Formula & Symmetry & Theory & Mean distance from Bi to its 2 nearest neighbours [Å] \\
\hline
K$_4$BiSbO$_5$ & Amm2, no. 38 & PBE & 2.077 \\